First-principles data

When orthorhombic Sc4GaSnN (Cmcm, no. 63) is calculated with r²SCAN, the per-atom electron population of the occupied Sn(5s) states is 1.4, the centroid of the occupied Sn 5s PDOS (EF = 0) is -7.89 eV, the per-atom electron population of the occupied Sn(5p) states is 3.4, the centroid of the occupied Sn 5p PDOS (EF = 0) is -2.34 eV, the per-atom electron population of the occupied N(2p) states is 4.2 and the centroid of the occupied N 2p PDOS (EF = 0) is -4.53 eV. We ran r²SCAN on orthorhombic V12Zn3Ga (Pmmm, no. 47) and found that its per-atom electron population of the occupied Ga(4p) states is 2.8 and its centroid of the occupied Ga 4p PDOS (EF = 0) is -2.97 eV. When KPb2InBr6 (R3) is calculated with r2SCAN+rVV10, the per-atom electron population of the occupied K(3p) states is 6.0, the centroid of the occupied K 3p PDOS (E_VBM = 0) is -12.84 eV, the per-atom electron population of the occupied Pb(6s) states is 2.0, the centroid of the occupied Pb 6s PDOS (E_VBM = 0) is -6.89 eV, the per-atom electron population of the occupied Pb(6p) states is 1.4 and the per-atom electron population of the occupied In(5s) states is 2.0. When monoclinic Rb3Sc2HfTe6 (C2/m, no. 12) is calculated with r2SCAN+rVV10, the per-atom electron population of the occupied Rb(4p) states is 6.0, the centroid of the occupied Rb 4p PDOS (EF = 0) is -13.02 eV, the per-atom electron population of the occupied Sc(3d) states is 1.7, the centroid of the occupied Sc 3d PDOS (EF = 0) is -3.14 eV, the per-atom electron population of the occupied Hf(5d) states is 2.8 and the per-atom electron population of the occupied Te(5s) states is 1.8.